{"formula": "Tl2GeTe3O12", "sg": "R-3m", "xc": "DFT (r2SCAN)", "mean Bader basin volume (Tl) [Å³]": 29.6, "mean Bader basin volume (Ge) [Å³]": 5.9, "mean Bader basin volume (Te) [Å³]": 8.4, "mean Bader basin volume (O) [Å³]": 13.3}
{"formula": "RuCu2Zn8", "sg": "C2/m", "xc": "DFT (r2SCAN)", "mean Bader basin volume (Ru) [Å³]": 17.5, "mean Bader basin volume (Cu) [Å³]": 13.1, "mean Bader basin volume (Zn) [Å³]": 12.7}
{"formula": "SeIBr", "sg": "Cm", "xc": "r²SCAN+rVV10", "mean Bader basin volume (Se) [Å³]": 27.6, "mean Bader basin volume (I) [Å³]": 42.6, "mean Bader basin volume (Br) [Å³]": 38.6}
{"formula": "SrV2(PO4)2·2H2O", "sg": "C2/m", "xc": "r²SCAN+U", "mean Bader basin volume (Sr) [Å³]": 17.2, "mean Bader basin volume (V) [Å³]": 10.0, "mean Bader basin volume (H) [Å³]": 1.5, "mean Bader basin volume (P) [Å³]": 2.8, "mean Bader basin volume (O) [Å³]": 14.0}
{"formula": "Na2AuSbCl6", "sg": "P1", "xc": "r²SCAN+rVV10", "mean Bader basin volume (Na) [Å³]": 9.4, "mean Bader basin volume (Au) [Å³]": 28.9, "mean Bader basin volume (Sb) [Å³]": 19.1, "mean Bader basin volume (Cl) [Å³]": 32.4}
{"formula": "YAsSe", "sg": "I4/mmm", "xc": "DFT (r2SCAN)", "mean Bader basin volume (Y) [Å³]": 14.7, "mean Bader basin volume (As) [Å³]": 23.7, "mean Bader basin volume (Se) [Å³]": 28.6}
{"formula": "K3NdAs2S8", "sg": "C2/c", "xc": "r²SCAN+rVV10", "mean Bader basin volume (K) [Å³]": 21.6, "mean Bader basin volume (Nd) [Å³]": 18.8, "mean Bader basin volume (As) [Å³]": 14.0, "mean Bader basin volume (S) [Å³]": 32.9}
{"formula": "CsK2Ag3Bi2", "sg": "R-3m", "xc": "r²SCAN+rVV10", "mean Bader basin volume (Cs) [Å³]": 39.9, "mean Bader basin volume (K) [Å³]": 22.6, "mean Bader basin volume (Ag) [Å³]": 28.5, "mean Bader basin volume (Bi) [Å³]": 46.0}